Computed values

DFT-r2SCAN run on ZrTiGe2Se2 (P4mm), on the lattice of ZrTiSi2Se2 finished: elastic stiffness constant C44 = 84.10 GPa, Poisson's ratio (Voigt–Reuss–Hill average) = 0.244, v_L (polycrystal) = 5.444 km/s, v_t (polycrystal) = 3.166 km/s, Debye characteristic temperature from elastic data = 402.5 K
SevenNet-l3i5 (machine-learned potential) run on Hf2AuNiCu2In2 (P-4m2) finished: elastic stiffness constant C44 = 37.07 GPa, Poisson's ratio (Voigt–Reuss–Hill average) = 0.397, v_L (polycrystal) = 3.587 km/s, v_t (polycrystal) = 1.483 km/s, Debye characteristic temperature from elastic data = 194.6 K
MACE-MPA-0 (machine-learned potential) run on MnSrF6 (P312, No. 149) finished: elastic stiffness constant C44 = 23.69 GPa, Poisson's ratio (Voigt–Reuss–Hill average) = 0.343, v_L (polycrystal) = 3.935 km/s, v_t (polycrystal) = 1.924 km/s, Debye characteristic temperature from elastic data = 254.9 K
PET-OMAD-S+D3(BJ) (machine-learned potential) run on Rb4CdAs2 (R-3m), on the lattice of K4CdAs2 finished: elastic stiffness constant C44 = 4.21 GPa, Poisson's ratio (Voigt–Reuss–Hill average) = 0.383, v_L (polycrystal) = 2.916 km/s, v_t (polycrystal) = 1.270 km/s, Debye characteristic temperature from elastic data = 130.6 K